Computed values

Calculations on RhMnNi2Se8 (space group C2/m, No. 12) with GGA-PBEsol (remark: not the ground state; doubtful: it includes the strain energy of another functional's geometry) yield a RhNi3Se8–RhMn3Se8 mixing energy (P-3m1 endmembers as reference) of 15.66 meV atom⁻¹.